First-principles data

Task: estimate the ωB97X-D3(BJ) result for gaseous Ge(allyl)Me3 (name: (allyl)trimethylgermane).
Answer: energy of zero-point vibrations 4.930 eV

Q: What does ωB97X-D3(BJ) give for gaseous Rh(N2)⁺ (triplet, cation of: (dinitrogen)rhodium)?
A: The energy of zero-point vibrations is 0.198 eV.

Task: estimate the ωB97X-D3(BJ) result for gaseous AsH(NHMe)2⁺ (doublet, cation of: bis(methylamino)arsine).
Answer: energy of zero-point vibrations 3.184 eV

Q: What does ωB97X-D3(BJ) give for gaseous WSF3⁺ (singlet, cation of: trifluorosulfidotungsten)?
A: The energy of zero-point vibrations is 0.253 eV, the lowest harmonic vibrational frequency is 180 cm⁻¹ and the highest vibrational frequency in the harmonic approximation is 791 cm⁻¹.

Q: What does ωB97X-D3(BJ) give for gaseous AlH(NMe2)2⁺ (doublet, cation of: bis(dimethylamido)hydridoaluminium)?
A: The energy of zero-point vibrations is 4.667 eV.

Q: What does ωB97X-D3(BJ) give for gaseous B(NMe2)2⁻ (singlet, anion of: bis(dimethylamido)boron) (remark: the ion is at best metastable)?
A: The energy of zero-point vibrations is 4.533 eV.

Task: estimate the ωB97X-D3(BJ) result for gaseous InMe2(OPh)⁻ (doublet, anion of: dimethyl(phenoxo)indium).
Answer: energy of zero-point vibrations 4.448 eV

Q: What does ωB97X-D3(BJ) give for gaseous BO(OH) (name: hydroxooxoboron)?
A: The energy of zero-point vibrations is 0.556 eV.

Q: What does ωB97X-D3(BJ) give for gaseous SbH2(OMe)⁻ (doublet, anion of: dihydrido(methoxo)antimony)?
A: The energy of zero-point vibrations is 1.429 eV, the lowest harmonic vibrational frequency is 159 cm⁻¹ and the highest vibrational frequency in the harmonic approximation is 2944 cm⁻¹.

Task: estimate the ωB97X-D3(BJ) result for gaseous Ta(NtBu)H3⁺ (doublet, rearranged, cation of: (tert-butylimido)trihydridotantalum).
Answer: energy of zero-point vibrations 4.114 eV

Task: estimate the ωB97X-D3(BJ) result for gaseous GeHMe⁻ (doublet, anion of: hydrido(methyl)germanium).
Answer: energy of zero-point vibrations 1.104 eV, lowest harmonic vibrational frequency 192 cm⁻¹ and highest vibrational frequency in the harmonic approximation 3089 cm⁻¹

Task: estimate the ωB97X-D3(BJ) result for gaseous SbH2(NHMe)⁻ (doublet, anion of: dihydrido(methylamido)antimony) (remark: the ion is at best metastable).
Answer: energy of zero-point vibrations 1.742 eV